Computed values

SrWS4 (I41/a)
functional: GGA-PBEsol
CBM effective mass: 0.88 m0

PNbO4 (Cmcm)
functional: GGA-PBEsol
CBM effective mass: 0.68 m0

Hf2SiS6 (P-31m)
functional: rev-vdW-DF2
remark: doubtful: the gap is so narrow that the bands may be inverted
CBM effective mass: 0.39 m0

Mg2SiTeSe3 (Cm)
functional: r²SCAN
CBM effective mass: 0.76 m0

ZrSn3S7Se (R3m)
functional: GGA-PBEsol
CBM effective mass: 0.43 m0

MgThI2Br4 (C2/m)
functional: rVV10
remark: doubtful
CBM effective mass: 3.16 m0

PbCdSTe (R3m)
functional: HSE
CBM effective mass: 0.18 m0

HgHfF6 (R-3)
functional: r²SCAN
remark: doubtful: it relaxed to a cell whose proportions differ from the given one's by over 8%
CBM effective mass: 0.75 m0